Computed values

crystal & space group & system & theory & remark & result \\
\hline
MgSc$_5$Pt$_4$ & P4/mmm, No. 123 & (110) facet, 9.4 Å thick film & r²SCAN & doubtful & electronic density of states near the Fermi level (within about 0.2 eV) 0.622 states/eV per atom \\
Mg$_2$ZnS$_2$Se & I4mm, No. 107 & - & PBEsol & - & calculated band-gap energy 1.09 eV \\